Formula; Symmetry; Case; Method; Remark; Valence band maximum below the vacuum level [eV]
CdHgSTe; P3m1; (11-20) facet, film thickness 6.5 Å; DFT (PBEsol); -; 5.49
Ti2N2O; Cmc21; (0 1 0) facet, film thickness 9.1 Å; DFT (PBE); -; 4.71
HfOS; P213; (001) surface, 5.6 Å film; DFT (PBEsol); -; 5.70
MgTe; -; (10-10)-oriented film, ~12 Å thick, outermost Te replaced by Se; HSE06@PBE; -; 6.32
TlGaTe2; I4/mcm; (1 0 0) facet, film thickness 12.5 Å; HSE06@PBE; -; 5.69
BiSbSeTe2; -; nanosheet; DFT (PBE); doubtful; 5.22
Zn5S3Se2; C2; (100) surface, 13.0 Å film; DFT-LDA; -; 5.70
SnGe3; P3m1; (11-20) facet, H-terminated 4.2 Å slab; DFT-LDA; -; 5.44